Computed values

We ran r2SCAN+rVV10 with HSE06 band edges on magnesium on the yttrium site (Mg(Y)) in orthorhombic CuYBaTe3 [Cmcm] (Δμ at the growth limit of lowest defect ΔHf) and found that its formation energy with Fermi level in mid gap is 0.07 eV. When interstitial S in bismuthinite (Bi2S3) [Pnma] (in the growth that favours it most) is calculated with r2SCAN+rVV10 with HSE06 band edges, the formation energy with Fermi level in mid gap is 0.99 eV. We ran r2SCAN+rVV10 with HSE06 band edges on fluorine on the sulfur site (F(S)) in monoclinic SnHgAg2Te2S2 [C2] (Δμ at the growth limit of lowest defect ΔHf) (remark: further charges may be stable) and found that its formation energy with Fermi level in mid gap is 0.96 eV. When As vacancy in Ga8As7P [F-43m] (site 4a at 0 0 0, in the growth that favours it most) is calculated with r2SCAN with HSE06 band edges (remark: further charges may be stable), the formation energy with Fermi level in mid gap is 2.66 eV. When nitrogen on the selenium site (N(Se)) in tetragonal In3AgP2Se2 [P-4m2] (Δμ at the growth limit of lowest defect ΔHf) is calculated with r2SCAN+rVV10 with HSE06 band edges, the formation energy with Fermi level in mid gap is 3.08 eV. When fluorine on the selenium site (F(Se)) in monoclinic Ba2B4Se13 [P21/c] (Wyckoff position 4e (0.46, 0.23, 0.94), at the chemical potential limit most favorable to the defect) is calculated with r2SCAN with HSE06 band edges, the formation energy with Fermi level in mid gap is 0.87 eV. We ran r2SCAN with HSE06 band edges on fluorine on the oxygen site (F(O)) in B-type Y2O3 (4i site, fractional coordinates 0.03, 0, 0.66, growth regime where this defect forms most readily) and found that its formation energy with Fermi level in mid gap is -1.34 eV. When cobalt on the antimony site (Co(Sb)) in orthorhombic BiAg2SbSe4 [Imma] (Δμ at the growth limit of lowest defect ΔHf) is calculated with r2SCAN with HSE06 band edges (remark: further charges may be stable), the formation energy with Fermi level in mid gap is 0.43 eV.